Simulation summary

## Si2GeO6 (C2)
PBE results
unit cell dimension a: 8.806 Å
b-axis length: 4.999 Å
unit-cell edge length c: 5.573 Å

## TiNb3Ru6Al2(10-10) surface (P-3m1), 3.8 Å thick layer
rev-vdW-DF2 results
D(E) averaged from about 0.2 eV below to about 0.2 eV above E_F: 0.879 states/eV per atom

## MgScGaO4(11-20) surface (R3m), 8.3 Å thick layer
PBE results
γ_surf: 1.14 J m-2

## Cs2HF (R-3m), neutral Cs vacancy, 28-atom cell, from the pure elements
PBEsol results
defect formation energy: 2.87 eV